DFT results

1. InGaZnO4 in the amorphous phase, O atom (bonded to 1 In, 1 Ga and 1 Zn; 3.37 Å from the defect) at an O vacancy holding two H (charge 0; as two H on metals; the missing O was bonded to 2 In and 1 Ga; nearest metals In at 2.0 Å, Ga at 2.0 Å, In at 2.9 Å, Ga at 3.6 Å and Ga at 3.9 Å): DFT-r2SCAN (remark: not checked against measurements; a learned potential made the glass; includes a lasting rearrangement of the glass; with the core hole its sign may differ) initial-state O 1s core-level shift (CLS) from the mean O binding energy in the defect-free film 0.13 eV, initial-state oxygen 1s core-electron binding energy minus that of the same atom without the defect 0.37 eV
2. non-crystalline In–Ga–Zn oxide with [In]:[Ga]:[Zn] = 1:2:1, O atom (bonded to 2 In and 2 Ga; 2.99 Å from the defect) at interstitial H (charge +1; as a hydroxyl; nearest metals In at 2.5 Å, Ga at 2.5 Å, In at 2.6 Å, Ga at 3.0 Å and Ga at 3.0 Å): DFT-r2SCAN (remark: not checked against measurements; a learned potential made the glass; includes a lasting rearrangement of the glass; without the cell's charged background, about 0.2 eV higher per unit of positive charge; with the core hole its sign may differ) initial-state O 1s core-level shift (CLS) from the mean O binding energy in the defect-free film 0.46 eV, initial-state oxygen 1s core-electron binding energy minus that of the same atom without the defect 0.18 eV
3. non-crystalline In–Ga–Zn oxide with [In]:[Ga]:[Zn] = 1:4:1, O atom (bonded to 1 In and 2 Ga; 3.87 Å from the defect) at interstitial H (charge +1; as a hydroxyl; nearest metals Ga at 2.5 Å, Ga at 2.5 Å, Ga at 2.7 Å, Ga at 2.7 Å and Ga at 2.8 Å): DFT-r2SCAN (remark: not checked against measurements; a learned potential made the glass; without the cell's charged background, about 0.2 eV higher per unit of positive charge; with the core hole its sign may differ) initial-state O 1s core-level shift (CLS) from the mean O binding energy in the defect-free film 0.33 eV, initial-state oxygen 1s core-electron binding energy minus that of the same atom without the defect 0.14 eV
4. non-crystalline In–Ga–Zn oxide with [In]:[Ga]:[Zn] = 4:2:3, O atom (bonded to 1 In and 2 Zn; to 1 In and 3 Zn without the defect; 2.95 Å from the defect) at an O vacancy holding two H (charge +2; as one H on metal and a hydroxyl; the missing O was bonded to 3 In and 1 Zn; nearest metals In at 2.0 Å, Zn at 2.1 Å, In at 2.3 Å, In at 2.7 Å and Ga at 3.1 Å): DFT-r2SCAN (remark: not checked against measurements; a learned potential made the glass; without the cell's charged background, about 0.2 eV higher per unit of positive charge; with the core hole its sign may differ) initial-state O 1s core-level shift (CLS) from the mean O binding energy in the defect-free film -0.55 eV, initial-state oxygen 1s core-electron binding energy minus that of the same atom without the defect -0.01 eV
5. amorphous oxide of In and Zn in the atomic ratio 1:1, O atom (bonded to 3 In and 1 Zn; 3.92 Å from the defect) at an O vacancy holding two H (charge +2; as one H on metal and a hydroxyl; the missing O was bonded to 4 In; nearest metals In at 2.0 Å, In at 2.1 Å, In at 2.4 Å, In at 2.6 Å and In at 3.5 Å): DFT-r2SCAN (remark: not checked against measurements; a learned potential made the glass; without the cell's charged background, about 0.2 eV higher per unit of positive charge; with the core hole its sign may differ) initial-state O 1s core-level shift (CLS) from the mean O binding energy in the defect-free film 0.26 eV, initial-state oxygen 1s core-electron binding energy minus that of the same atom without the defect -0.03 eV
6. amorphous In-Zn oxide (In:Zn = 1:3), O atom (bonded to 1 In and 3 Zn; to 2 In and 2 Zn without the defect; 3.49 Å from the defect) at interstitial H (charge +1; as a hydroxyl; nearest metals Zn at 2.3 Å, In at 2.5 Å, Zn at 2.7 Å, Zn at 2.7 Å and Zn at 2.8 Å): DFT-r2SCAN (remark: not checked against measurements; a learned potential made the glass; includes a lasting rearrangement of the glass; without the cell's charged background, about 0.2 eV higher per unit of positive charge; with the core hole its sign may differ) initial-state O 1s core-level shift (CLS) from the mean O binding energy in the defect-free film -0.65 eV, initial-state oxygen 1s core-electron binding energy minus that of the same atom without the defect -0.55 eV
7. non-crystalline In–Ga–Zn oxide with [In]:[Ga]:[Zn] = 1:1:4, O atom (bonded to 1 Ga and 3 Zn; to 1 Ga and 2 Zn without the defect; 2.41 Å from the defect) at an O vacancy holding one H (charge -1; as H on metal; the missing O was bonded to 1 Ga and 2 Zn; nearest metals Zn at 1.6 Å, Zn at 1.7 Å, Zn at 2.1 Å, Zn at 2.2 Å and Zn at 3.3 Å): DFT-r2SCAN (remark: not checked against measurements; a learned potential made the glass; it may ionize in a larger cell; metals trap two of the electrons, and in HSE06 such forms are almost never as stable as charge +1; includes a lasting rearrangement of the glass; without the cell's charged background, about 0.2 eV higher per unit of positive charge; with the core hole its sign may differ) initial-state O 1s core-level shift (CLS) from the mean O binding energy in the defect-free film 0.12 eV, initial-state oxygen 1s core-electron binding energy minus that of the same atom without the defect 0.08 eV
8. amorphous In-Ga-Zn oxide (In:Ga:Zn = 3:1:1), O atom (bonded to 2 In and 1 Ga; 3.35 Å from the defect) at an O vacancy (charge +2; the missing O was bonded to 3 In; nearest metals In at 2.1 Å, In at 2.2 Å, In at 2.3 Å, In at 3.2 Å and In at 3.3 Å): DFT-r2SCAN (remark: not checked against measurements; a learned potential made the glass; without the cell's charged background, about 0.2 eV higher per unit of positive charge; with the core hole its sign may differ) initial-state O 1s core-level shift (CLS) from the mean O binding energy in the defect-free film 0.35 eV, initial-state oxygen 1s core-electron binding energy minus that of the same atom without the defect 0.23 eV
9. amorphous oxide of In and Zn in the atomic ratio 2:1, O atom (bonded to 2 In and 1 Zn; 3.98 Å from the defect) at an O vacancy holding one H (charge -1; as H on metal; the missing O was bonded to 3 In; nearest metals In at 1.5 Å, In at 2.1 Å, In at 2.4 Å, Zn at 2.4 Å and In at 3.6 Å): DFT-r2SCAN (remark: not checked against measurements; a learned potential made the glass; it may ionize in a larger cell; metals trap two of the electrons, and in HSE06 such forms are almost never as stable as charge +1; includes a lasting rearrangement of the glass; without the cell's charged background, about 0.2 eV higher per unit of positive charge; with the core hole its sign may differ) initial-state O 1s core-level shift (CLS) from the mean O binding energy in the defect-free film -0.41 eV, initial-state oxygen 1s core-electron binding energy minus that of the same atom without the defect 0.06 eV